DFT results

Q: What does r2SCAN+D3(BJ) give for a neutral H self-interstitial (H_{i}) in ClCuH3O3Zn in P2_1/m, monoclinic (36-atom supercell)?
A: The theoretical largest eigenvalue gap in the neighborhood of the Fermi level is 0.980 eV and the theoretical electronic gap between occupied and empty levels is 0.000 eV.

Task: estimate the MACE-MPA-0 (machine-learned potential) result for the (10-10) face of Al3RuSc2 in P6_3/mmc, hexagonal (slab thickness = 9.1 Å).
Answer: E_surf 1.4 J/m2

Q: What does DFT-HSE06 give for substitutional Sb on the Pt site (Sb_{Pt}) in CuO6PtSr3 in C2/c, monoclinic (1 in every 4 substituted) (remark: not the ground state)?
A: The theoretical electronic gap between occupied and empty levels is 0.170 eV, the M_tot per cell is 3 μB and the largest on-site spin moment is 0.710 μB.

Task: estimate the DFT-PBEsol result for substitutional In on the Zn site (In_{Zn}) (site 1 of 3) in Ba2Ge3PdZn4 in C222, orthorhombic (1 in every 12 substituted).
Answer: substitution energy 0.1 eV

Q: What does DFT-r2SCAN give for the (110) face of HfMgPtZn in F-43m, cubic (slab thickness = 6.8 Å)?
A: The theoretical bandgap is 0.0 eV.

Task: estimate the DFT-HSE06 result for AlIn3Pt4Ta4 in P-43m, cubic.
Answer: ΘD (elastic) 306.2 K

Q: What does rVV10 give for FeNb2STe5 in Cm, monoclinic?
A: The electronic density of states near the Fermi level (within about 0.4 eV) is 0.529 states/eV per atom, the spin polarisation of the electronic states near the Fermi level is -29.54 % and the largest on-site spin moment is 2.365 μB.

Task: estimate the DFT-HSE06 result for substitutional W on the vanadium site (W_{V}) (site 1 of 4) in CaO10V4 in Pm, monoclinic (1 in every 8 substituted).
Answer: electronic density of states near the Fermi level (within about 0.4 eV) 0.014 states/eV per atom, M_tot per cell 1 μB and largest on-site spin moment 0.776 μB